Simulation summary

* Cd4AsTe2I [I-42m]: r2SCAN+rVV10 shifted to the HSE06 gap theoretical absorption edge offset above Eg 0.05 eV, optical absorption edge at 10 μm⁻¹ (direct transitions only) 2.71 eV, 589 nm absorption coefficient due to k-conserving transitions 5.3 per μm, ideal solar cell efficiency for a 0.5 μm thick absorber with direct absorption only 29.6 %
* tetragonal Al1 Cu2 Ga1 Te4 [I-42m]: r2SCAN+rVV10 shifted to the HSE06 gap theoretical absorption edge offset above Eg 0.17 eV, optical absorption edge at 10 μm⁻¹ (direct transitions only) 2.03 eV, 589 nm absorption coefficient due to k-conserving transitions 13 per μm, ideal solar cell efficiency for a 0.5 μm thick absorber with direct absorption only 27.1 %
* Bi2ZnSe4 [C2/m]: r2SCAN shifted to the HSE06 gap + SOC theoretical absorption edge offset above Eg 0.14 eV, optical absorption edge at 10 μm⁻¹ (direct transitions only) 1.65 eV, 589 nm absorption coefficient due to k-conserving transitions 35 per μm, ideal solar cell efficiency for a 0.5 μm thick absorber with direct absorption only 28.5 %
* Mn2TiS4 [C2/m]: r2SCAN shifted to the HSE06 gap theoretical absorption edge offset above Eg 0.05 eV, optical absorption edge at 10 μm⁻¹ (direct transitions only) 0.82 eV, 589 nm absorption coefficient due to k-conserving transitions 56 per μm, ideal solar cell efficiency for a 0.5 μm thick absorber with direct absorption only 22.1 %